PET-OMat-S (machine-learned potential) predicts that Re2W5 (space group No. 12) has a Voigt–Reuss–Hill shear modulus of 134.1 GPa and a VRH Young's modulus of 350.6 GPa. PET-OMAD-S+D3(BJ) (machine-learned potential) predicts that AlB3P4 (space group No. 215) has a Voigt–Reuss–Hill shear modulus of 89.37 GPa, a VRH Young's modulus of 220.3 GPa, a C11 of 228.4 GPa, a C12 of 91.78 GPa and a C44 of 107.0 GPa. SevenNet-0 (machine-learned potential) gives ZnMgO2 (space group No. 156) a Voigt–Reuss–Hill shear modulus of 44.01 GPa, a VRH Young's modulus of 118.0 GPa, a C11 of 187.6 GPa, a C12 of 102.7 GPa, a C13 of 88.56 GPa and a C33 of 180.4 GPa. PET-MAD-S 1.6+D3(BJ) (machine-learned potential) gives Al6AsP2Sb3 (space group Cm) a Voigt–Reuss–Hill shear modulus of 33.15 GPa, a VRH Young's modulus of 84.59 GPa, a Γ-point frequency of the computational cell's topmost phonon branch of 409.5 1/cm and an E_mix (ref. Al2AsSb and Al2PSb, both R3m) of -0.671 meV atom⁻¹. DFT-PBEsol predicts that Ga2InSb3 (space group No. 119) has a Voigt–Reuss–Hill shear modulus of 25.85 GPa, a VRH Young's modulus of 65.77 GPa, a C11 of 86.06 GPa, a C12 of 21.89 GPa, a C13 of 36.11 GPa and a C33 of 73.19 GPa. DFT-r2SCAN predicts that SiGe5N8 (space group No. 82) has a Voigt–Reuss–Hill shear modulus of 119.3 GPa, a VRH Young's modulus of 303.0 GPa, a Γ-point frequency of the computational cell's topmost phonon branch of 886.6 1/cm, an E_mix (ref. Ge3N4 and Si3N4, both I-43d) of 3.430 meV atom⁻¹, a Hill-averaged Poisson ratio of 0.270 and a hardness (Vickers, empirical estimate) of 18.02 GPa. rigid-ion Morse (force field) predicts that SnGeTi2O8 (space group No. 47) has a Voigt–Reuss–Hill shear modulus of 132.8 GPa, a VRH Young's modulus of 335.8 GPa and a Γ-point frequency of the computational cell's topmost phonon branch of 911.2 1/cm. MACE-MPA-0 (machine-learned potential) gives Mo3WN4 (space group No. 164) a Voigt–Reuss–Hill shear modulus of 217.4 GPa, a VRH Young's modulus of 559.8 GPa, a C11 of 709.4 GPa, a C12 of 315.8 GPa, a C13 of 251.5 GPa and a C33 of 900.6 GPa. DFT-PBE predicts that In3Sb2P (space group I-4m2) (remark: doubtful) has a Voigt–Reuss–Hill shear modulus of 16.58 GPa, a VRH Young's modulus of 43.96 GPa, a C11 of 60.84 GPa, a C12 of 34.40 GPa, a C13 of 32.17 GPa and a C33 of 60.01 GPa. SevenNet-l3i5 (machine-learned potential) gives Pd2GeSi (space group No. 31) a Voigt–Reuss–Hill shear modulus of 29.86 GPa and a VRH Young's modulus of 83.49 GPa. CHGNet 0.3.0 (machine-learned potential) gives MgCdO2 (space group P4/mmm) a Voigt–Reuss–Hill shear modulus of 48.54 GPa, a VRH Young's modulus of 131.1 GPa, an E_mix (ref. CdO and MgO, both Fm-3m) of 144.8 meV atom⁻¹, a Hill-averaged Poisson ratio of 0.351, an aggregate compressional wave velocity V_P of 6.010 km s⁻¹ and a polycrystalline shear wave velocity of 2.882 km s⁻¹. EAM (force field) gives Au3Cu3Ni2 (space group No. 10) a Voigt–Reuss–Hill shear modulus of 30.85 GPa, a VRH Young's modulus of 84.97 GPa, a Γ-point frequency of the computational cell's topmost phonon branch of 226.5 1/cm, an E_mix (ref. NiCu3 and NiAu3, both R-3m) of -76.90 meV atom⁻¹, a Hill-averaged Poisson ratio of 0.377 and an aggregate compressional wave velocity V_P of 3.377 km s⁻¹. PET-MAD-S 1.6 (machine-learned potential) predicts that Si4Ge2CSn (space group No. 156) has a Voigt–Reuss–Hill shear modulus of 42.84 GPa, a VRH Young's modulus of 109.9 GPa, a C11 of 126.3 GPa, a C12 of 55.58 GPa, a C13 of 51.82 GPa and a C33 of 201.1 GPa. PET-MAD-S 1.6 (machine-learned potential) gives MoSi7C8 (space group R3m) a Voigt–Reuss–Hill shear modulus of 146.6 GPa, a VRH Young's modulus of 355.7 GPa, a C11 of 427.8 GPa, a C12 of 113.8 GPa, a C13 of 73.86 GPa and a C33 of 481.5 GPa. SevenNet-l3i5 (machine-learned potential) predicts that NiCoGeSi (space group No. 26) (remark: doubtful: it relaxed to a cell whose proportions differ from the given one's by over 8%) has a Voigt–Reuss–Hill shear modulus of 44.80 GPa, a VRH Young's modulus of 122.4 GPa, a Hill-averaged Poisson ratio of 0.366, an aggregate compressional wave velocity V_P of 5.423 km s⁻¹, a polycrystalline shear wave velocity of 2.496 km s⁻¹ and a Debye temperature (elastic) of 359.7 K. EAM (force field) gives Cu2AgCo2 (space group No. 12) a Voigt–Reuss–Hill shear modulus of 31.25 GPa, a VRH Young's modulus of 86.78 GPa, a Hill-averaged Poisson ratio of 0.389, an aggregate compressional wave velocity V_P of 4.340 km s⁻¹, a polycrystalline shear wave velocity of 1.853 km s⁻¹ and a Debye temperature (elastic) of 266.0 K. SevenNet-0 (machine-learned potential) gives InAlSnGeO6 (space group No. 146) a Voigt–Reuss–Hill shear modulus of 42.02 GPa, a VRH Young's modulus of 113.5 GPa, a C11 of 230.8 GPa, a C12 of 118.8 GPa, a C13 of 86.96 GPa and a C33 of 142.5 GPa. Stillinger-Weber (force field) gives Cd3SSeTe (space group Cm) a Voigt–Reuss–Hill shear modulus of 28.69 GPa, a VRH Young's modulus of 72.51 GPa, a Hill-averaged Poisson ratio of 0.264, an aggregate compressional wave velocity V_P of 4.006 km s⁻¹, a polycrystalline shear wave velocity of 2.269 km s⁻¹ and a Debye temperature (elastic) of 245.6 K. PET-OMat-S (machine-learned potential) gives Co2Fe5 (space group No. 12) a Voigt–Reuss–Hill shear modulus of 84.13 GPa, a VRH Young's modulus of 213.6 GPa, a Hill-averaged Poisson ratio of 0.269, an aggregate compressional wave velocity V_P of 5.692 km s⁻¹, a polycrystalline shear wave velocity of 3.198 km s⁻¹ and a Debye temperature (elastic) of 470.0 K. DFT-PBEsol predicts that ReCrO4 (space group No. 215) has a Voigt–Reuss–Hill shear modulus of 14.35 GPa, a VRH Young's modulus of 40.74 GPa, a C11 of 95.78 GPa, a C12 of 78.90 GPa, a C44 of 20.48 GPa and a Hill-averaged Poisson ratio of 0.420. MACE-MPA-0 (machine-learned potential) predicts that Ge4TeSe3 (space group No. 160) has a Voigt–Reuss–Hill shear modulus of 14.85 GPa, a VRH Young's modulus of 38.92 GPa, a C11 of 70.87 GPa, a C12 of 22.97 GPa, a C13 of 25.26 GPa and a C33 of 35.98 GPa. PET-MAD-S 1.6 (machine-learned potential) gives Ga3Al3As4P2 (space group No. 8) a Voigt–Reuss–Hill shear modulus of 42.43 GPa, a VRH Young's modulus of 105.9 GPa, a Γ-point frequency of the computational cell's topmost phonon branch of 415.4 1/cm and an E_mix (ref. AlGaAs2 and AlGaP2, both Cm) of 12.34 meV atom⁻¹. SevenNet-0 (machine-learned potential) predicts that Al2In3P5 (space group No. 44) has a Voigt–Reuss–Hill shear modulus of 30.13 GPa, a VRH Young's modulus of 78.38 GPa, a Γ-point frequency of the computational cell's topmost phonon branch of 393.4 1/cm, a Hill-averaged Poisson ratio of 0.301, a hardness (Vickers, empirical estimate) of 4.550 GPa and an aggregate compressional wave velocity V_P of 5.246 km s⁻¹. MACE-MPA-0 (machine-learned potential) predicts that Ta2HfV2C5 (space group No. 44) has a Voigt–Reuss–Hill shear modulus of 190.8 GPa, a VRH Young's modulus of 474.7 GPa, a Hill-averaged Poisson ratio of 0.244, an aggregate compressional wave velocity V_P of 7.168 km s⁻¹, a polycrystalline shear wave velocity of 4.173 km s⁻¹ and a Debye temperature (elastic) of 626.6 K. Stillinger-Weber (force field) gives ZnHgSe2 (space group No. 186) a Voigt–Reuss–Hill shear modulus of 22.50 GPa, a VRH Young's modulus of 59.88 GPa, a C11 of 100.4 GPa, a C12 of 47.18 GPa, a C13 of 38.56 GPa and a C33 of 84.46 GPa. DFT-PBE gives NbTaLi2O6 (space group No. 146) a Voigt–Reuss–Hill shear modulus of 69.59 GPa, a VRH Young's modulus of 173.3 GPa, an E_mix (ref. LiTaO3 and LiNbO3, both R3c) of 2.263 meV atom⁻¹, a Hill-averaged Poisson ratio of 0.245, an aggregate compressional wave velocity V_P of 5.923 km s⁻¹ and a polycrystalline shear wave velocity of 3.442 km s⁻¹. DFT-PBEsol predicts that Ga3In2AlSb6 (space group No. 157) (remark: doubtful: the k-mesh, or the interpolation on it, may be too coarse) has a Voigt–Reuss–Hill shear modulus of 22.75 GPa, a VRH Young's modulus of 58.97 GPa, a Hill-averaged Poisson ratio of 0.296, a hardness (Vickers, empirical estimate) of 3.436 GPa, an aggregate compressional wave velocity V_P of 3.808 km s⁻¹ and a polycrystalline shear wave velocity of 2.050 km s⁻¹. PET-OMat-S (machine-learned potential) gives NbTi3CN3 (space group No. 160) a Voigt–Reuss–Hill shear modulus of 152.5 GPa, a VRH Young's modulus of 384.8 GPa, a C11 of 469.3 GPa, a C12 of 162.9 GPa, a C13 of 176.8 GPa and a C33 of 446.8 GPa. PET-OMat-S (machine-learned potential) predicts that SnCoTh (space group No. 189) has a Voigt–Reuss–Hill shear modulus of 48.32 GPa, a VRH Young's modulus of 126.2 GPa, a C11 of 159.5 GPa, a C12 of 74.19 GPa, a C13 of 84.35 GPa and a C33 of 171.8 GPa. PET-MAD-S 1.6 (machine-learned potential) gives AlScGa2In4N8 (space group No. 5) a Voigt–Reuss–Hill shear modulus of 70.24 GPa, a VRH Young's modulus of 182.9 GPa, a Γ-point frequency of the computational cell's topmost phonon branch of 659.9 1/cm, an E_mix (ref. In2GaAlN4 and In2GaScN4, both I-4) of 12.65 meV atom⁻¹, a Hill-averaged Poisson ratio of 0.302 and an aggregate compressional wave velocity V_P of 6.445 km s⁻¹. PET-OMAD-S (machine-learned potential) predicts that BiAgRb2Br6 (space group No. 123) has a Voigt–Reuss–Hill shear modulus of 5.64 GPa, a VRH Young's modulus of 15.56 GPa, a C11 of 54.16 GPa, a C12 of 12.32 GPa, a C13 of 9.96 GPa and a C33 of 29.56 GPa. DFT-PBE predicts that Cs2ScInF6 (space group Fm-3m) has a Voigt–Reuss–Hill shear modulus of 10.48 GPa, a VRH Young's modulus of 28.25 GPa, a C11 of 50.07 GPa, a C12 of 21.29 GPa, a C44 of 8.46 GPa and a Hill-averaged Poisson ratio of 0.347.